Computed values

Crystal & Case & Functional & Remark & Defect-induced initial-state N 1s CLS of a single atom at 0.0 Å from the centre of the defect [eV] & Defect-induced initial-state Si 2p CLS of a single atom at 1.7 Å from the centre of the defect [eV] & Defect-induced initial-state Si 2p CLS of a single atom at 1.8 Å from the centre of the defect [eV] & Defect-induced initial-state Ga 2p CLS of a single atom at 2.0 Å from the centre of the defect [eV] & Defect-induced initial-state N 1s CLS of a single atom at 2.6 Å from the centre of the defect [eV] & Defect-induced N 1s BE shift without final-state effects (one atom 2.8 Å from the defect center, lower signed value of the 2 site types there) [eV] \\
\hline
Si3N4 on the polar faces of GaN & N dangling bond (backed by two Si and one Ga) (charge 0; spin moment 1 μB; 1.2 Å into the amorphous Si3N4 from the interface at the Ga face (0001) of GaN; nearest its centre are N at 0.0 Å, Si at 1.7 Å and Si at 1.8 Å) in a stack & PBEsol on HSE06 geometries & atoms' shifts narrowly missed their lab check; one small model of the interface; the carrier is trapped on other atoms nearby & -1.14 & -0.23 & -0.40 & -0.28 & 0.78 & -0.12 \\